DFT results

At the PBEsol level, a 2D form of MoSSe (remark: doubtful) shows an ionization potential of 6.02 eV.